{"formula": "amorphous InGaZnO4 of low density (5.53 g/cm³)", "case": "O atom (bonded to 2 In, 1 Ga and 1 Zn at 1.86 to 2.23 Å), defect-free, quenched sample 6", "xc": "HSE06 on r2SCAN geometries", "remark": "such values missed their lab check; a learned potential made the glass", "¹⁷O quadrupole coupling constant (C_Q) [MHz]": -2.08}
{"formula": "monoclinic HfO2", "sg": "P21/c, No. 14", "case": "N_O-Mg_Hf complex, net charge +2, oxygen site of coordination number 3, defect symmetry C1", "xc": "PBEsol at r2SCAN's lattice", "minimum N-O bond distance at the defect site [angstrom]": 1.318}
{"formula": "α-cristobalite SiO2(101) with 4.9 single silanols per nm²", "case": "reaction O-SiHCl2* + NH2 → O-SiCl2* + NH3 (hydrogen abstraction by a radical; following O-H* + SiHCl3 → O-SiHCl2* + HCl; the grafted Si is bonded to one O of the surface), 1.63 nm² cell", "xc": "HSE06-D3(BJ)//r2SCAN+rVV10 with a CCSD(T) cluster correction", "remark": "not checked against measurements", "net energy change from isolated reactants to isolated products [eV]": -0.65, "relative energy of the adsorbed product state before desorption (separated reactants = 0) [eV]": -0.68, "gaseous product desorption energy [eV]": 0.03}
{"formula": "an isolated pair of neutral Si and Ni atoms", "case": "lowest electronic state found, relative to the separate atoms", "xc": "scalar-relativistic MP2", "remark": "not checked against measurements; less sure, as one determinant describes the pair poorly", "interatomic potential energy U(r) at r = 0.8 Å [eV]": 150.3}
{"formula": "gas-phase ligand exchange Pt(CH3)2(cod) + SiH2Cl2 → Pt(CH3)(cod)Cl + SiH2ClCH3", "case": "cod: 1,5-cyclooctadiene", "xc": "r2SCAN-D4//ωB97X-D3(BJ)", "remark": "not checked against measurements", "H(products) − H(reactants) at 298 K [kJ mol⁻¹]": -36.1}
{"formula": "amorphous SiC:H with a hydrogen content of 42 at.% (simulation cell Si40C44H60)", "case": "reaction Si-Si + H2 → Si-H + H-Si of one molecule with one Si-Si bond, at one 2.29 Å bond picked for a low transition state, with the attacked Si bonded to 2 C and 2 Si, and the leaving Si to 1 H, 2 C and 1 Si at angles of 94°, 107° and 116° to the bond", "xc": "r2SCAN+rVV10", "remark": "this method missed its lab check on reaction energies; the glass is a bond-switching model; other bonds change too", "Gibbs energy of reaction Δ_rG (25 °C, all partial pressures 1 bar) [eV]": 0.53, "Gibbs energy of reaction Δ_rG (400 °C, all partial pressures 1 bar) [eV]": 1.02, "Gibbs energy of reaction Δ_rG (900 °C, all partial pressures 1 bar) [eV]": 1.68}
{"formula": "gas-phase dissociative ionization e⁻ + CoCl2(NMe3) → CoCl(NMe3) + Cl⁺ + 2 e⁻", "xc": "B2GP-PLYP-D3(BJ)//ωB97X-D3(BJ)", "remark": "not checked against measurements; spin-contaminated", "thermochemical onset at 0 K [eV]": 16.42}
{"formula": "interstitial hydrogen in amorphous indium gallium zinc oxide (In:Ga:Zn = 1:3:6)", "case": "structure 6, 154 atoms per cell", "xc": "r2SCAN + transition-state theory", "remark": "a learned potential made the glass; the activation energy is too high, to judge by measurements", "log10 of the defect diffusivity in cm²/s, charge +1, 100 °C": -13.5, "log10 of the defect diffusivity in cm²/s, charge +1, 200 °C": -10.9, "log10 of the defect diffusivity in cm²/s, charge +1, 300 °C": -9.3, "log10 of the defect diffusivity in cm²/s, charge +1, 400 °C": -8.2}
{"formula": "elementary step CCHCHC(O)CHC* + * → CHCHC* + CCHCO* on Rh(111)", "xc": "rev-vdW-DF2", "breaking C–C bond length in the transition state [angstrom]": 1.93, "TS imaginary mode frequency with a frozen slab (absolute value) [cm⁻¹]": 421, "Bader charge on the adsorbate in the transition state (net) [e]": -0.84, "ZPVE correction to the forward barrier height [eV]": -0.05}
{"formula": "elementary step cyclo[C(CHCH)CCHCHCHCH]* → cyclo[C(CCH)CCHCHCHCH]* + H* on the Ru(10-15) surface", "xc": "rev-vdW-DF2", "remark": "this method missed its lab check", "E_a from the adsorbed reactant [eV]": 0.25}
{"formula": "the gas-phase abstraction Co(tmeda)Cl2 + H → Co(CH3N(CH2)CH2CH2N(CH3)CH3)Cl2 + H2", "case": "tmeda: tetramethylethylenediamine", "xc": "transition-state theory with Eckart tunneling on ωB97M-V//ωB97X-D3(BJ)", "remark": "not checked against measurements; spin-contaminated", "log10(k_∞/cm³ molecule⁻¹ s⁻¹) at 100 °C": -21.1, "log10(k_∞/cm³ molecule⁻¹ s⁻¹) at 200 °C": -19.3, "log10(k_∞/cm³ molecule⁻¹ s⁻¹) at 300 °C": -18.1, "log10(k_∞/cm³ molecule⁻¹ s⁻¹) at 400 °C": -17.1}
{"formula": "polar orthorhombic (Pca21) HfO2 with Mg on 9.38% of the cation sites and compensating vacancies on 4.69% of the O sites", "case": "fully relaxed (zero stress), one Hf29Mg3O61 SQS realization, single ferroelectric domain, Voigt axes 1 ∥ long lattice vector and 3 ∥ P counted from fluorite", "xc": "DFT-LDA", "remark": "not checked against measurements; functionals disagree widely", "effective d33,f of a film clamped by its substrate, along c [pm/V]": -2.98}